Computed values

| Crystal | Symmetry | Case | Theory | Remark | Result |
|---|---|---|---|---|---|
| quartz (silicon(IV) oxide) | P3$_2$21, no. 154 | carbon–tin complex (CSi–SnSi), charge +1, spin 1/2, about C1 symmetry, nucleus: Si with 4 O at 1.61 to 1.62 Å, 4.22 Å from the atom with the most spin | PBEsol on HSE06 geometries | - | integrated spin magnetization in the atom's Voronoi volume 0.000 electrons |
| diamond cubic elemental silicon | - | substitutional magnesium (MgSi), charge 0, spin 1, about C3v symmetry, nucleus: Si with 4 Si at 2.35 to 2.36 Å, 5.81 Å from the atom with the most spin, mean of 6 alike | DD-PBE0 on HSE06 geometries | - | integrated spin magnetization in the atom's Voronoi volume 0.016 electrons |
| 4H-SiC | P63mc | P on Si's site next to a vacancy of Si, 4H polytype, charge -2, spin 1/2, on the hexagonal site of Si and the quasi-cubic site of Si, about C1 symmetry, nucleus: Si with 4 C at 1.83 to 1.90 Å, 1.83 Å from the atom with the most spin | r2SCAN on HSE06 geometries | - | integrated spin magnetization in the atom's Voronoi volume 0.003 electrons |
| baddeleyite-type hafnium dioxide | - | nitrogen replacing oxygen (NO), charge 0, spin 1/2, on the O site with 3 Hf at a mean 2.08 Å, about C1 symmetry, nucleus: Hf with 6 O at 2.05 to 2.27 Å and 1 N at 2.11 Å, 2.11 Å from the atom with the most spin | hybrid DFT (HSE06) | this charge is never the stable one | integrated spin magnetization in the atom's Voronoi volume 0.006 electrons; N$_s$↑ − N$_s$↓ in the atom's PAW sphere -0.001 electrons; d-projected spin magnetization within the atom's PAW sphere 0.001 electrons |
| HfSiO4 | I41/amd | B on Si's site, charge +1, spin 1, about C2v symmetry, nucleus: Hf with 8 O at 2.05 to 2.32 Å, 2.32 Å from the atom with the most spin, mean of 2 alike | DD-PBE0 on HSE06 geometries | a lower, rearranged state exists | integrated spin magnetization in the atom's Voronoi volume -0.007 electrons |
| beta-trisilicon tetranitride | - | aluminum–carbon complex (AlSi–CSi), charge 0, spin 1/2, about C1 symmetry, nucleus: Si with 4 N at 1.72 to 1.74 Å, 1.72 Å from the atom with the most spin, the lower in isotropic coupling's size of 2 such | PBEsol on HSE06 geometries | - | integrated spin magnetization in the atom's Voronoi volume 0.012 electrons |
| zinc-blende Si$_{0.5}$Ge$_{0.5}$ | - | copper at an interstitial site (Cu$_\text{i}$), an ordered alloy, charge 0, spin 1/2, about Td symmetry, nucleus: Si with 4 Ge at 2.41 to 2.44 Å and 1 Cu at 2.45 Å, 2.45 Å from the atom with the most spin, mean of 4 alike | hybrid DFT (HSE06) | probably depends on the cell's size | integrated spin magnetization in the atom's Voronoi volume 0.019 electrons; N$_s$↑ − N$_s$↓ in the atom's PAW sphere 0.003 electrons; d-projected spin magnetization within the atom's PAW sphere 0.004 electrons |
| m-zirconium oxide | - | chlorine–vacancy complex (ClO–VO), charge -2, spin 1/2, on the O site with 4 Zr at a mean 2.21 Å and the O site with 3 Zr at a mean 2.09 Å, about C1 symmetry, nucleus: Zr with 7 O at 2.06 to 2.25 Å, 3.44 Å from the atom with the most spin | r2SCAN on HSE06 geometries | - | integrated spin magnetization in the atom's Voronoi volume 0.012 electrons |
| bixbyite indium sesquioxide | - | cobalt replacing indium (CoIn), charge 0, spin 2, on the In site with 6 O at a mean 2.18 Å, about S6 symmetry, nucleus: Co with 6 O at 2.06 to 2.08 Å, part of the defect and with the most spin | hybrid DFT (HSE06) | - | integrated spin magnetization in the atom's Voronoi volume 3.234 electrons; l = 1 component of the spin population in the atom's PAW sphere 0.002 electrons; d-projected spin magnetization within the atom's PAW sphere 3.204 electrons |
| indium gallium zinc oxide (InGaZnO$_4$) | P2/m, no. 10 | manganese replacing gallium (MnGa), Ga and Zn ordered in rows, charge +1, spin 3/2, about Cs symmetry, nucleus: Mn with 5 O at 1.78 to 2.02 Å, part of the defect and with the most spin | DD-PBE0 on HSE06 geometries | - | integrated spin magnetization in the atom's Voronoi volume 2.924 electrons |
| zinc-blende gallium monoarsenide | F$\bar{4}$3m, no. 216 | arsenic–gallium divacancy (VAs–VGa), charge +1, spin 1/2, about Cs symmetry, nucleus: Ga with 4 As at 2.44 to 2.50 Å, 5.91 Å from the atom with the most spin, mean of 2 alike | r2SCAN on HSE06 geometries | sensitive to the k-mesh | integrated spin magnetization in the atom's Voronoi volume 0.022 electrons |
| monoclinic gallia | - | fluorine–nitrogen complex (FO–NO), charge +1, spin 1/2, on the O site with 3 Ga at a mean 1.91 Å and the O site with 3 Ga at a mean 1.87 Å, about C1 symmetry, nucleus: F with 2 Ga at 1.92 to 2.17 Å, part of the defect, 2.89 Å from the atom with the most spin | hybrid DFT (HSE06) | - | integrated spin magnetization in the atom's Voronoi volume 0.002 electrons; l = 1 component of the spin population in the atom's PAW sphere 0.001 electrons |
| Si2N2O | Cmc21 | B on Si's site next to interstitial H, charge -1, spin 1/2, about C1 symmetry, nucleus: Si with 1 O at 1.63 Å and 3 N at 1.72 to 1.73 Å, 2.84 Å from the atom with the most spin | r2SCAN on HSE06 geometries | this charge is never the stable one | integrated spin magnetization in the atom's Voronoi volume -0.001 electrons |
| wurtzite AlN | P63mc | Mg on Al's site, charge 0, spin 1/2, about C3v symmetry, nucleus: Al with 4 N at 1.84 to 1.91 Å, 3.78 Å from the atom with the most spin, mean of 6 alike | r2SCAN on HSE06 geometries | - | integrated spin magnetization in the atom's Voronoi volume -0.001 electrons |